Pd1 Te2 [P-3m1, #164], -2% axial strain in the [11-20] direction
functional: GGA-PBEsol
calculated energy band gap: 0.00 eV
lab value: unstrained Pd1 Te2 (C6, P-3m1): band gap 0 eV (a metal, no gap)

ZnTaN2 [P4/mmm]
functional: GGA-PBEsol
calculated energy band gap: 0.00 eV

C2 Mg1 [P4<sub>2</sub>/mnm, #136], under biaxial strain of +1% in the (001) plane, other dimensions fixed
functional: M06-2X
calculated energy band gap: 6.60 eV

ScTaTi2P2 [I4mm]
functional: HSE
calculated energy band gap: 0.00 eV

half-Heusler ZrNiGe [F-43m], +1.5% biaxial strain in the (001) plane
functional: r²SCAN
calculated energy band gap: 0.65 eV

Ca2 O7 Ta2 [C2/m, #12]
functional: GGA-PBEsol
calculated energy band gap: 4.57 eV

Ni1 Ta1 [Cmcm, #63]
functional: HSE
calculated energy band gap: 0.00 eV

Mn4CN [Fdd2]
functional: LDA
calculated energy band gap: 0.00 eV

Ca1 F1 H3 K2 [Immm, #71], +0.5% equibiaxial strain in (001)
functional: LDA
calculated energy band gap: 2.87 eV

Al2 As5 B1 Ga1 In1 [Cm, #8], +3% equibiaxial strain in (001)
functional: HSE
calculated energy band gap: 1.23 eV

HgInCl [F-43m]
functional: B1WC
calculated energy band gap: 0.97 eV

Ga1 In2 Se1 Te2 [P-3m1, #164]
functional: HSE
calculated energy band gap: 0.00 eV

Al1 Ga1 Mg1 S2 Se1 Te1 [P1, #1]
functional: r2SCAN+SOC
calculated energy band gap: 2.50 eV

MgCu2S2 [P-3m1]
functional: rev-vdW-DF2
calculated energy band gap: 0.67 eV

Ge1 Ni3 Zr8 [P422, #89]
functional: r²SCAN
calculated energy band gap: 0.00 eV

YZn2Ga2 [Fmmm]
functional: HSE12
calculated energy band gap: 0.00 eV